Simulation summary

We ran DFT (r2SCAN) on Sb substituting for As (6-fold site) in BaAs2O6 (C2/c) (1 in 8) and found that its calculated max. energy gap near E$_F$ is 3.775 eV and its calculated energy of the lowest unoccupied state relative to the highest occupied state is 3.775 eV.
When a (110)-oriented surface of Zr-Nb-Ag compound Zr$_2$NbAg (No. 123) (9.6 Å thick layer) is calculated with r²SCAN+D3(BJ) (remark: doubtful), the DOS within ~0.2 eV of E$_F$ is 1.141 states/eV per atom.
We ran rVV10 on a 2D slab of PoHgSe$_2$ (No. 12) (3 layers thick) and found that its m$_e$* is 0.31 m_e.
When Mo substituting for Au (MoAu) in purple plague (gold dialuminide) (No. 225) (12.5% Mo-doped) is calculated with DFT (r2SCAN), the DOS within ~0.4 eV of E$_F$ is 0.326 states/eV per atom.